According to optB88-vdW, NbVO₅ (space group Cm) (+2.4% biaxial strain in the (010) plane) has an energy relative to the unstrained cell of 9.084 meV/atom and a mean in-plane stress, positive in tension of 4.183 GPa.
According to PET-MAD-S 1.6 (machine-learned potential), Rb₂CaH₄ (space group I4/mmm) (-3% biaxial strain in the (110) plane) has an energy relative to the unstrained cell of 5.249 meV/atom and a mean in-plane stress, positive in tension of -1.402 GPa.
According to MACE-MPA-0 (machine-learned potential), CrMoN₂ (space group P3̄m1) (-0.5% biaxial strain in the (10-10) plane) has an energy relative to the unstrained cell of 1.068 meV/atom and a mean in-plane stress, positive in tension of -3.694 GPa.
At the PET-OMAD-S (machine-learned potential) level, SrHf₅ (space group P2/m) (+1.5% uniaxial strain along [010]) shows an energy relative to the unstrained cell of 1.505 meV/atom and a uniaxial stress, positive in tension of 1.349 GPa.
According to PET-OMat-S (machine-learned potential), MnCoSeTe (space group P3m1) (+1% uniaxial strain along [0001]) has an energy relative to the unstrained cell of 0.327 meV/atom and a uniaxial stress, positive in tension of 0.567 GPa.
According to SevenNet-l3i5 (machine-learned potential), HfZr6TiN8 (space group P2/m) (+3% uniaxial strain along [010]) has an energy relative to the unstrained cell of 9.235 meV/atom and a uniaxial stress, positive in tension of 8.219 GPa.
According to PET-OMat-S (machine-learned potential), La₂MgIn₉ (space group P3̄m1) (+3% biaxial strain in the (0001) plane, other dimensions held) has an energy relative to the unstrained cell of 14.76 meV/atom and a mean in-plane stress, positive in tension of 2.687 GPa.
According to GGA-PBEsol, Hf₂PtNiGe₂ (space group P4̄m2) (+1% biaxial strain in the (001) plane) has an energy relative to the unstrained cell of 2.472 meV/atom and a mean in-plane stress, positive in tension of 2.229 GPa.
According to MACE-MPA-0 (machine-learned potential), half-Heusler IrMnSb (space group F-43m) (-2.4% uniaxial strain along [001]) has an energy relative to the unstrained cell of 3.824 meV/atom and a uniaxial stress, positive in tension of -2.732 GPa.
According to PET-OMat-S (machine-learned potential), Ti2Ag (space group I4/mmm) (-1.5% uniaxial strain along [110]) has an energy relative to the unstrained cell of 0.547 meV/atom and a uniaxial stress, positive in tension of -0.691 GPa.
At the rigid-ion Morse (force field) level, delafossite ScCuO₂ (space group R3̄m) (+0.75% shear strain between [11-20] and [1-100]) shows an energy relative to the unstrained cell of 0.176 meV/atom and a shear stress of 0.590 GPa.
According to DFT-LDA, As4S4TeSe (space group Imm2) (+1.5% uniaxial strain along [100]) (remark: doubtful: it relaxed to a cell whose proportions differ from the given one's by over 8%) has an energy relative to the unstrained cell of 1.561 meV/atom and a uniaxial stress, positive in tension of 1.387 GPa.
According to rev-vdW-DF2, NbWMo₂Se₈ (space group Pmm2) (+1.5% biaxial strain in the (010) plane) has an energy relative to the unstrained cell of 5.799 meV/atom and a mean in-plane stress, positive in tension of 2.834 GPa.
According to BKS (force field), high tridymite (SiO₂) (+4.5% shear strain between [1-100] and [11-20]) has an energy relative to the unstrained cell of 5.474 meV/atom and a shear stress of 2.308 GPa.
At the PW91 level, wurtzite CdSe (space group P63mc) (+1.6% biaxial strain in the (0001) plane) shows an energy relative to the unstrained cell of 3.499 meV/atom and a mean in-plane stress, positive in tension of 1.182 GPa.
At the rVV10 level, SnZnS2 (space group Pm) (+2% uniaxial strain along [100]) shows an energy relative to the unstrained cell of 0.535 meV/atom and a uniaxial stress, positive in tension of 0.319 GPa.
According to PET-OMat-S+D3(BJ) (machine-learned potential), a two-dimensional (2D) nanosheet of ZrPtS₂Se₂ (+3% uniaxial strain in its plane, at right angles to a shortest lattice vector, other dimensions held) has an energy relative to the unstrained cell of 4.917 meV/atom and a uniaxial stress, positive in tension of 1.467 N/m.
At the PET-MAD-S 1.6 (machine-learned potential) level, HfZrSi2O8 (space group I-4) (-1% uniaxial strain along [001]) shows an energy relative to the unstrained cell of 0.836 meV/atom and a uniaxial stress, positive in tension of -2.808 GPa.
According to GGA-PBEsol, CoNi3GeSi3 (space group Pm) (+1% biaxial strain in the (001) plane) has an energy relative to the unstrained cell of 2.201 meV/atom and a mean in-plane stress, positive in tension of 2.962 GPa.
At the GGA-PBE level, Tl₂BiSbTe₄ (space group C2/m) (+1.5% uniaxial strain along [100]) shows an energy relative to the unstrained cell of 0.601 meV/atom and a uniaxial stress, positive in tension of 0.414 GPa.
According to PET-MAD-S 1.6 (machine-learned potential), a two-dimensional (2D) nanosheet of ZnCl₂ (+2% biaxial strain in its plane) has an energy relative to the unstrained cell of 5.646 meV/atom and a mean in-plane stress, positive in tension of 1.188 N/m.
According to PET-MAD-S 1.6 (machine-learned potential), MgAg₂GeTe₄ (space group I4̄) (-0.8% biaxial strain in the (001) plane) has an energy relative to the unstrained cell of 0.484 meV/atom and a mean in-plane stress, positive in tension of -0.302 GPa.
According to GGA-PBEsol, Cu₂ZnGeTe₄ (space group I4̄2m) (+0.5% biaxial strain in the (001) plane) has an energy relative to the unstrained cell of 0.250 meV/atom and a mean in-plane stress, positive in tension of 0.333 GPa.
At the GGA-PBEsol level, Sc₂Te₃ (space group C2/c) (+3% biaxial strain in the (001) plane, other dimensions held) shows an energy relative to the unstrained cell of 14.36 meV/atom and a mean in-plane stress, positive in tension of 3.078 GPa.
At the GGA-PBEsol level, NaLiMg₂F₆ (space group Amm2) (+2% biaxial strain in the (100) plane) shows an energy relative to the unstrained cell of 2.464 meV/atom and a mean in-plane stress, positive in tension of 2.431 GPa.
According to GGA-PBE, InN (space group F-43m) (+2% uniaxial strain along [111], other dimensions held) has an energy relative to the unstrained cell of 4.060 meV/atom and a uniaxial stress, positive in tension of 4.455 GPa.
At the rigid-ion Morse (force field) level, ZnSiO3 (space group Cm) (+2% uniaxial strain along [001]) shows an energy relative to the unstrained cell of 1.548 meV/atom and a uniaxial stress, positive in tension of 2.468 GPa.
According to Stillinger-Weber (force field), a sheet of WMoS4 (+2% biaxial strain in its plane) has an energy relative to the unstrained cell of 9.679 meV/atom and a mean in-plane stress, positive in tension of 2.618 N/m.
According to DFT-LDA, Hg2SnSe4 (space group I-4) (-3% biaxial strain in the (001) plane) has an energy relative to the unstrained cell of 9.401 meV/atom and a mean in-plane stress, positive in tension of -1.942 GPa.
At the GFN1-xTB (tight binding) level, SnGeSi4 (space group Cm) (+2.4% uniaxial strain along [100], other dimensions held) shows an energy relative to the unstrained cell of 6.068 meV/atom and a uniaxial stress, positive in tension of 3.072 GPa.
At the DFT-LDA level, SnSi3C4 (space group P3m1) (+2.25% biaxial strain in the (0001) plane, other dimensions held) shows an energy relative to the unstrained cell of 17.66 meV/atom and a mean in-plane stress, positive in tension of 10.71 GPa.
At the PET-MAD-S 1.6 (machine-learned potential) level, a two-dimensional (2D) nanosheet of Hf₂TaS₂Se₄ (-0.75% biaxial strain in its plane) shows an energy relative to the unstrained cell of 1.226 meV/atom and a mean in-plane stress, positive in tension of -0.692 N/m.